First-principles data

wurtzite ZnO in P63mc, Pt on Zn's site, charge -1, spin 1/2, about Cs symmetry, nucleus: Zn with 4 O at 1.98 to 1.99 Å, 2.85 Å from the atom with the most spin, mean of 2 alike | PBEsol on HSE06 geometries (remark: the isotropic part lacks core polarization) | isotropic ⁶⁷Zn hyperfine coupling a -1.03 MHz | axial ⁶⁷Zn hyperfine coupling b (A∥ = a + 2b) 1.07 MHz